{"formula": "ordered Ga₀.₅Al₀.₅N", "sg": "Cm", "case": "under biaxial strain of +2% in the (100) plane", "xc": "DFT-PBEsol", "maximum distance from N to its first-shell neighbors [Å]": 1.975, "ε_zz (z normal to the (100) plane) [%]": -1.461}
{"formula": "MgPbGe₂N₄", "sg": "Cm", "case": "at a pressure of 8 GPa", "xc": "DFT-PBE", "maximum distance from N to its first-shell neighbors [Å]": 2.105, "ΔV/V [%]": -7.509}
{"formula": "NaAgLi₂H₈N₄", "sg": "C2", "case": "+1.2% [001] uniaxial strain", "xc": "DFT-PBEsol", "maximum distance from N to its first-shell neighbors [Å]": 1.038, "⟨ε_⊥⟩ [%]": -0.304}
{"formula": "HfZr3TiN5", "sg": "Cm", "case": "+2.4% uniaxial strain along [001]", "xc": "DFT-PBEsol", "maximum distance from N to its first-shell neighbors [Å]": 2.342, "⟨ε_⊥⟩ [%]": -0.685}